DFT results

## ordered Hf0.5Zr0.5O2 (No. 7), vacancy–Si defect pair (V(O)–Si(Hf)), polar orthorhombic phase, Hf and Zr in alternate (001) planes, charge 0, on the O site with 2 Hf at 2.04 to 2.13 Å and 1 Zr at 2.17 Å, atom: O with 1 Si at 1.69 Å and 2 Zr at 2.12 to 2.25 Å, 1.7 Å from the defect
HSE06 ΔSCF on r2SCAN geometries results
remark: such values missed their lab check
core-level O 1s binding-energy shift (relative to the same site in the perfect crystal): 0.81 eV
core-level O 1s binding-energy shift (relative to the mean over O's sites in the perfect crystal): 0.57 eV

## extra Sb atom in FSG dielectric (SiOF) (7% F), charge state q = +3, lowest-energy site per supercell, averaged over supercells
r2SCAN results
remark: the glass is a bond-switching model
Bader charge of Sb: 2.14 e
net spin moment: 0 μB

## bare W(110), reaction Mo(CO)6 → Mo(CO)5* + CO* at a full inhibitor layer of hexanethiol (bound by HexSH → C6H13S* + ½ H2; 6.1 per nm²), less one molecule per cell,, 1.48 nm² cell, gas at 10 Pa
transition-state theory on optB88-vdW//r2SCAN+rVV10 results
remark: not checked against measurements; a lower path may exist; from a constrained structure, not a true saddle; the reference layer relaxed to a lower form; the top may be a constrained point on the way into the layer; with estimated vibrations
log10 of the net rate per site in s⁻¹, ignoring competing reactions (150 °C): -35.4
log10 of the net rate per site in s⁻¹, ignoring competing reactions (250 °C): -29.0
log10 of the net rate per site in s⁻¹, ignoring competing reactions (350 °C): -24.7

## bare Ru(0001), dichlorobis(cyclopentadienyl)hafnium adsorbed on a full inhibitor layer of aniline (bound by aniline → C6H6N* + ½ H2; 1.9 per nm²), 1.57 nm² cell
transition-state theory on optB88-vdW//r2SCAN+rVV10 results
remark: not checked against measurements; with estimated vibrations
Arrhenius activation energy of molecular desorption (250 °C): 1.14 eV
log10 of the rate constant of molecular desorption in s⁻¹ (150 °C): 5.0
log10 of the rate constant of molecular desorption in s⁻¹ (250 °C): 7.6
log10 of the rate constant of molecular desorption in s⁻¹ (350 °C): 9.4